Calculated properties

formula, symmetry, method, result
LiAgNb2Te6, "C2/m, no. 12", PBEsol, mean bond length at the Nb site for 8-fold coordination 2.892 angstrom
TaNb5W6, "Cm, no. 8", PBE, mean bond length at the Nb site for 8-fold coordination 2.814 angstrom; mean bond length at the Ta site for 8-fold coordination 2.822 angstrom